InS (P63/mmc, hexagonal), 2D sheet, number of layers: 4 by optB86b-vdW => ionization potential 6.05 eV
Ga2SeS (P-3m1, trigonal), 2D sheet, number of layers: 4 by LDA => ionization potential 5.78 eV
HgCdS2 (11-20) (P3m1, trigonal), film thickness 8.3 Å by PBEsol => ionization potential 5.92 eV
Al2In3As2Sb3 (100) (Imm2, orthorhombic), film thickness 8.9 Å by rev-vdW-DF2 => ionization potential 4.75 eV
CdSb (001) (Pbca, orthorhombic), film thickness 8.7 Å by LDA => ionization potential 4.67 eV
CdI2-type HfSe2, 2D sheet, number of layers: 3 by r²SCAN => ionization potential 5.78 eV
rock-salt BaO (110) (Fm-3m, cubic), film thickness 9.8 Å by AM05 => ionization potential 1.90 eV [experiment: BaO (Fm-3m): ionisation energy = 5 eV (photoemission threshold)]
cubic KBH4 (110) (F-43m, cubic), film thickness 11.9 Å by RPBE+D3 => ionization potential 6.39 eV
Al5GaN6 (10-10) (P31m, trigonal), film thickness 14.1 Å by LDA => ionization potential 6.15 eV
Al2O3 (11-20) (R-3, rhombohedral), film thickness 4.8 Å by HSE06@PBE => ionization potential 8.38 eV
α-quartz SiO2 (P3221), (0001) surface, 11.0 Å film by MS2 => ionization potential 8.56 eV [experiment: SiO2 (amorphous): ionisation energy = 9.4 eV]
Ga2BAs3 (11-20) (P3m1, trigonal), film thickness 5.8 Å by HSE06 => ionization potential 5.47 eV
Al2PAs (R3m), (11-20) surface, 11.8 Å film by PBE0@PBE => ionization potential 6.29 eV
HfSn2S3Se3, sheet by WC (remark: doubtful) => ionization potential 6.08 eV
Tl2ClBr (11-20) (R-3m, rhombohedral), film thickness 6.8 Å by PBEsol => ionization potential 5.20 eV
Zn2Cd2S3Te (11-20) (P3m1, trigonal), film thickness 10.1 Å by PBE0+D3(BJ) => ionization potential 5.94 eV
SnGeO4 (001) (P-421m, tetragonal), film thickness 12.2 Å by PBE+D3(BJ) => ionization potential 6.00 eV
rutile SnO2 (001), film thickness 6.5 Å by optB86b-vdW => ionization potential 7.05 eV [experiment: SnO2 (P42/mnm): ionisation energy = 8.6 eV]
ZnPbO2 (P4mm, tetragonal), 2D sheet, number of layers: 3 by HSE06 (remark: doubtful) => ionization potential 4.94 eV
PbCdSeTe (11-20) (P3m1, trigonal), film thickness 4.6 Å by optB88-vdW => ionization potential 5.38 eV
Y2CoAgSb2 (R3m), (11-20) surface, 9.1 Å film by PBEsol => ionization potential 3.61 eV
SnGeSe2, 2D sheet by LDA (remark: doubtful) => ionization potential 4.64 eV
AlInO3 (100) (C2/m, monoclinic), film thickness 12.8 Å by LDA => ionization potential 6.98 eV
KRbCl2 (110) (P4/mmm, tetragonal), film thickness 12.5 Å by LDA => ionization potential 6.26 eV
Sc2CSe (11-20) (R3m, rhombohedral), film thickness 9.5 Å by PBE => ionization potential 3.78 eV
GeSiO4 (001) (P21, monoclinic), film thickness 7.0 Å by PBEsol => ionization potential 8.07 eV
Ge4Te3Se, sheet by HSE06 => ionization potential 4.51 eV
Pb2SeTe (11-20) (R-3m, rhombohedral), film thickness 6.8 Å by r²SCAN (remark: doubtful: the k-points may have missed a band edge, or a crossing of bands) => ionization potential 4.52 eV
GaInO3 (0001) (R-3, rhombohedral), film thickness 9.4 Å by PBE0@PBE => ionization potential 8.05 eV
HfO2 (Pca21), (100) surface, 7.8 Å film by r²SCAN => ionization potential 7.54 eV
BeSnP2 (I-42d), (110) surface, 3.8 Å film by PBE => ionization potential 5.30 eV
layered α-AlLiO2 (11-20), film thickness 5.6 Å by PBE0@PBE => ionization potential 7.64 eV